Calculated properties

With HSE06, we obtain for a neutral O interstitial in Al3NiPtCoZr3 (P3) (relative to the pure elements, supercell of 27 atoms) (remark: doubtful: it includes the strain energy of another functional's geometry) an energy of formation of -1.93 eV.
Calculations on a (11-20) slab of Ni3Co4Ir (P3m1) (film thickness 6.3 Å) with BLYP yield a total magnetic moment per atom of 1.12 μB/atom.